Computed values

A neutral Br vacancy in NaBr (R-3m) (under +1.5% of biaxial strain in the (111) plane, 32-atom cell, Br-rich) was studied in PET-OMat-S+D3(BJ) (machine-learned potential), where its defect formation energy equals 4.22 eV. L1₀-ordered AgAu was studied in WC, where its density of states within about 0.4 eV of the Fermi energy equals 0.266 states/eV per atom and its ΔH_mix from the Fm-3m end members Ag and Au equals -63.33 meV per atom. Rb substituting for K in KO3Cl phase II (1 in 7) was studied in GGA-PBEsol, where its cell length a equals 5.755 angstrom, its cell length c equals 8.569 angstrom, its mean dopant-site bond length (CN = 9) equals 3.011 angstrom and its change in average atomic volume equals 1.083 %. Within GGA-PBEsol, the (1 0 0) face of MgNb2O6 (magnesium metaniobate) (P-421m, no. 113) (d_slab = 7.1 Å) is found to have an IP of 7.56 eV. Within GGA-PBEsol, a (11-20)-oriented In2PSb surface (R3m, no. 160) (d_slab = 8.8 Å) is found to have an E_surf of 0.45 J/m2. Within DFT-LDA, C substituting for As (next to 1 B) in AlBAs2 (R3m) (1 in 14) (remark: doubtful) is found to have a substitutional energy of -0.08 eV. Sn3Ge3Se3TeS2 (Amm2, no. 38) was studied in PET-OMAD-S (machine-learned potential), where its highest Γ-point phonon frequency of the simulation cell equals 221.5 cm⁻¹. Within EAM (force field), a (1 0 0)-oriented TaNi3 surface (Pmmn, no. 59) (d_slab = 6.4 Å) is found to have an E_surf of 2.04 J/m2.